We ran a mean-field microkinetic model on optB88-vdW//rev-vdW-DF2 (worse than guessing on published processes) on thermal ALD of Ni on Ni(111) from Ni(acac)2, then AlH3(N(CH3)3) (doses: 10 Pa for 2 s then 100 Pa for 10 s, with 5 s purges, acac: acetylacetonate) (remark: this model missed its lab check; the model has no sink for the precursor's carbon, so any that stays limits growth; the cycles deposit an excess of the co-reactant's metal, off the film's composition, with solid NiAl favoured; the co-reactant alone keeps depositing its own metal) and found that its net Ni growth per cycle (300 °C) is 0.44 atoms/nm² and its net Ni growth per cycle (400 °C) is 0.60 atoms/nm². We ran r2SCAN on HSE06 geometries on Zr substituting for Hf (Zr$_\text{Hf}$) in hafnium oxide (HfO$_{2}$) (Pca2$_{1}$, orthorhombic) (q = -1, S = 1/2, approximately C1 symmetry) (remark: the electron may be partly the host's own) and found that its net spin on all the Hf atoms is 0.26 electrons, its net spin on all the O atoms is 0.31 electrons and its net spin on all the Zr atoms is 0.43 electrons. We ran transition-state theory with Eckart tunneling on CCSD(T)//ωB97X-D3(BJ) on the ligand-exchange pathway from MoOF$_{4}$ + TiCl$_{4}$ to MoOClF$_{3}$ + TiCl$_{3}$F in the gas phase (remark: not checked against measurements; part of the path wasn't followed, so the barrier may be higher; its basis overbinds saddles with such heavy atoms, so the barrier is probably too low) and found that its log10 of the rate constant in cm³ molecule⁻¹ s⁻¹ (100 °C, high-pressure limit) is -17.4, its log10 of the rate constant in cm³ molecule⁻¹ s⁻¹ (200 °C, high-pressure limit) is -16.8, its log10 of the rate constant in cm³ molecule⁻¹ s⁻¹ (300 °C, high-pressure limit) is -16.3 and its log10 of the rate constant in cm³ molecule⁻¹ s⁻¹ (400 °C, high-pressure limit) is -16.0. We ran rev-vdW-DF2 on the reaction Ir(EtCp)(cod)* → Ir(EtCp)* + cod* on Ir(111) precovered with 5.6 CO per nm² (1.61 nm² cell, cod: 1,5-cyclooctadiene) (remark: this method missed its lab check on clean surfaces' barriers; the barrier may be too high, as the path starts above the reactants' lowest state; DFT didn't follow the whole path) and found that its activation barrier from the adsorbed reactant is 2.24 eV and its energy of the transition state relative to the gas-phase reactant is 0.82 eV.